Simulation summary

Task: estimate the DFT-r2SCAN result for rhombohedral Co3Fe4 (#166).
Answer: bulk elastic modulus 198 GPa

Task: estimate the DFT-r2SCAN result for monoclinic Ti2Cu3LiO6 (#12).
Answer: stabilization energy due to electron self-trapping 0.10 eV and self-trapped electron level depth 0.53 eV

Q: What does DFT-r2SCAN give for tetragonal Cu3Os5Er8 (#123) (remark: 4f moments left out)?
A: The magnetic moment is 0.00 Bohr magnetons per atom.

Task: estimate the r2SCAN+rVV10 result for the (02-21) surface plane of rhombohedral BiCu2Na4Rb6Sb3 (#166).
Answer: ionisation potential from a semi-local functional 1.78 eV and χ (semilocal DFT) 0.65 eV

Task: estimate the DFT-r2SCAN result for H(i) in orthorhombic Ni2CoB3 (#63).
Answer: binding energy for single-H insertion -1.35 eV, relaxation volume Ω_rel of an interstitial hydrogen atom 2.6 Å^3 and total magnetic moment of the cell with one extra H atom relative to the pristine cell 0.00 μ_B

Task: estimate the DFT-r2SCAN result for Y3Cu2Ga (P-3m1).
Answer: density 5.95 g/cm^3, energy above the lowest-energy combination of other phases 42 meV per atom, cohesive energy of the solid 4.21 eV per atom and N(EF) 0.53 per eV per atom

Q: What does DFT-r2SCAN give for tetragonal Pb2W2V3 (#139)?
A: The highest magnetic moment on any atom is 1.29 μ_B, the magnetization is 0.00 T, the magnitude of the spin polarization at the Fermi level is 0.00 % and the E(lowest non-FM order) − E(FM) is -20 meV per magnetic atom.

Q: What does DFT-r2SCAN give for rhombohedral Nb5Bi2Na7O21 (#148)?
A: The heat of formation is -2.31 eV per atom.

Q: What does DFT-HSE06 give for AgAl5Se4S4 (F-43m)?
A: The heat of formation is -1.02 eV per atom.

Task: estimate the r2SCAN+rVV10 result for orthorhombic B4As3P (#31).
Answer: calculated bandgap energy 1.17 eV

Task: estimate the DFT-r2SCAN result for tetragonal Bi2Pb2Cu (#100).
Answer: shear modulus G 12 GPa and modulus of elasticity in tension 35 GPa

Q: What does DFT-r2SCAN give for monoclinic CoBa2NaN3 (#11)?
A: The cell volume per atom is 22.1 Å³/atom.